Simulation summary

ZrLa₂MgO₆ (R3̄) by GAM → volume 13.7 Å3/atom
Rh₃Ta (P6₃/mmc), in the unit cell of TaCo₃ by DFT (r2SCAN) → elastic tensor component C33 1225 GPa, elastic tensor component C44 252.2 GPa, Voigt-Reuss-Hill Poisson ratio ν_VRH 0.318, speed of sound (longitudinal, polycrystalline) 7.895 km s⁻¹, v_t (polycrystal) 4.077 km s⁻¹, Debye temperature from elastic wave velocities 599.5 K
Ba2FePbS6 (P4/mmm) by DFT (r2SCAN) → total magnetic moment per atom 0.42 μ_B/atom
SnWZrS₆ (P3m1) by optPBE-vdW (remark: doubtful: it includes the strain energy of another functional's geometry) → ΔE_f -0.89 eV/atom
Ni₂SrSiGe (I4mm) by DFT (PBEsol) → density 6.072 g/cm³, mean nearest-neighbour distance 2.483 Å, lattice parameter a 4.077 Å, c lattice constant 10.06 Å, average nearest-neighbor distance at the 4-coordinate Ni site 2.324 Å
HgCuAgGeTe₄ (C2), C2 ordered phase by PET-OMat-S (machine-learned potential) → ΔE_f -0.07 eV/atom
Y₂Si₂O₇ (Fd3̄m), -1% [110] uniaxial strain by DFT (r2SCAN) (remark: doubtful) → electron band mass 1.31 m0
C6H11NO5 (P1), +1.5% uniaxial strain along [010] by HSE06+D3(BJ) → theoretical E_g^dir 6.782 eV
Au₃Ta (Pmmn) by SevenNet-0 (machine-learned potential) → volume 17.7 Å3/atom
Cd₃Mg₃Se₄Te₂ (P3m1) by r2SCANh → volume 29.6 Å3/atom
KLaHfTiO6 (F-43m) by DFT (r2SCAN) → lattice parameter a 8.005 Å, density 6.478 g/cm³, mean nearest-neighbour distance 2.136 Å
Ga₃RuSc₃Ge₂ (P6̄2m) by MACE-MPA-0 (machine-learned potential) → Hill-averaged shear modulus G_H 50.26 GPa, isotropic Young's modulus in the Voigt–Reuss–Hill (VRH) scheme 128.6 GPa, elastic tensor component C11 146.7 GPa, elastic tensor component C12 60.39 GPa, elastic tensor component C13 76.24 GPa, elastic tensor component C33 156.4 GPa
Hf2MnCo3 (R-3m) by DFT (LDA) → compression modulus 222 GPa
Tl₄AsP₃S₈Se₈ (C2), in the unit cell of In₄AsP₃S₈Se₈ by DFT (r2SCAN) (remark: doubtful) → electron band mass 0.27 m0
MoZrTi₂S₈ (P2/m), in the unit cell of Ti₂ZrMoSe₈ by HSEsol → total magnetic moment per atom 0.17 μ_B/atom
CuBSSe (Cc), -0.8% biaxial strain in the (100) plane by hybrid DFT (HSE06) → strong optical absorption onset E_onset at 10 μm⁻¹ 3.825 eV, R at 589 nm 22.01 %, index of refraction at 589 nm 2.768, absorption index k at 589 nm 0.000, index of refraction at 193 nm 2.344, absorption index k at 193 nm 1.822